When Nb on Hf's site next to a vacancy of O in monoclinic HfO2 (space group P21/c) (charge 0, spin 1/2, on the O site with 4 Hf at a mean 2.20 Å, about C1 symmetry, nucleus: Nb with 6 O at 2.04 to 2.24 Å, part of the defect and with the most spin) is calculated with PBEsol on HSE06 geometries (remark: transition-metal guests' couplings missed their lab check; much of the isotropic part may be the PAW potential's error; the PAW potential put a test molecule's isotropic part far off; the orbital term is left out, and may be large), the isotropic HFCC of niobium-93 is -90.4 MHz.
We ran HSE on the Nb_Zr–Ge_Zr pair in monoclinic zirconium(IV) oxide (space group P2_1/c, no. 14) (charge -2, spin 1/2, about C1 symmetry, nucleus: Nb with 7 O at 2.00 to 2.28 Å, part of the defect and with the most spin) (remark: transition-metal guests' couplings missed their lab check; much of the isotropic part may be the PAW potential's error; the PAW potential put a test molecule's isotropic part far off; the orbital term is left out, and may be large) and found that its isotropic HFCC of niobium-93 is -255 MHz.